Simulation summary

Within rev-vdW-DF2, solid Tl(C12H28NP2S2) (C12H28NP2S2 has SMILES CC(C)P(=S)(N=P([S-])(C(C)C)C(C)C)C(C)C) (molecular crystal, space group P-1, Z = 2 in the primitive cell) (remark: the crystal's vibrations may need more k-points) is found to have a lowest optical phonon wavenumber at Γ of 25 cm-1.